* (110) slab in vacuum with 10 cation layers cleaved from bulk rock-salt MgO (space group Fm-3m), 2×2 cell, with 1 × (O replaced by 2 F) on each face per 50 Å² cell: r2SCAN+rVV10 (remark: not checked against measurements) longitudinal surface stress along the 5.92 Å edge of the surface cell (negative if compressive) -3.51 N/m, diagonal component of the surface stress tensor perpendicular to the 5.92 Å lattice vector (tension taken as positive) 2.93 N/m, magnitude of the shear component of the surface stress along the 5.92 Å axis 0.09 N/m